{"formula": "ZnAg3", "sg": "Cmmm", "xc": "revPBE", "average DOS within approximately ±0.2 eV of the Fermi level [states/eV per atom]": 0.238, "⟨vF⟩ [10⁵ m/s]": 11.48, "polycrystalline shear modulus in the Voigt-Reuss-Hill approximation [GPa]": 25.10, "Young's modulus E in the Hill approximation [GPa]": 68.09, "ν_VRH": 0.356, "longitudinal wave velocity of the polycrystalline aggregate [km s⁻¹]": 3.517}